We ran optB88-vdW//r²SCAN+rVV10 on the reaction O-H* + Ru(tmm)(CO)3 → O-Ru(CO)3(tmm·H)* (Ru(tmm)(CO)3 = tricarbonyl(trimethylenemethane)ruthenium) at a full inhibitor layer of (dimethylamino)trimethylsilane (bound by SiMe3(NMe2) + H* → SiC3H9* + C2H7N; 2.7 per nm²), less one molecule per cell, on a-WO3 with 4.1 OH/nm² (W native oxide model) (supercell area of 1.46 nm²) (remark: not checked against measurements; one patch of a glass that a learned potential made) and found that its adsorbed-product state energy with respect to the isolated reactants is 0.98 eV.

We ran scalar-relativistic r²SCAN on an isolated system of one neutral sulfur atom and one neutral lutetium atom (lowest electronic state identified) and found that its ΔE from the lowest to the next-lowest electronic configuration found at R = 0.25 Å is 0.33 eV, its ΔE from the lowest to the next-lowest electronic configuration found at R = 0.35 Å is 0.33 eV, its ΔE from the lowest to the next-lowest electronic configuration found at R = 0.6 Å is 0.44 eV, its ΔE from the lowest to the next-lowest electronic configuration found at R = 0.8 Å is 0.57 eV, its ΔE from the lowest to the next-lowest electronic configuration found at R = 0.9 Å is 0.77 eV and its ΔE from the lowest to the next-lowest electronic configuration found at R = 1 Å is 0.96 eV.